A surface N atom (bonded to 2 Si, and to Al of the adsorbate; 1.5 Å below the adsorbate-free surface's top heavy atom) beside the adsorbed product of the step N-AlMeCl* + NH3 → N-AlCl(NH2)* + CH4 (earlier: AlMe2Cl monomer binds at N-H and loses Me as CH4) on β-Si3N4(0001) with 6.0 NH2 and 6.0 NH per nm² (coverage 0.67 per nm²) was studied in PBEsol ΔSCF on r2SCAN+rVV10 geometries (remark: its lab check passed, but had no case like this; the product may have lower forms), where its core-level N 1s binding energy (from the vacuum level of the adsorbate-free surface, calibrated to one measured line) equals 400.09 eV and its core-level N 1s binding-energy shift (relative to the substrate's own line) equals -0.46 eV.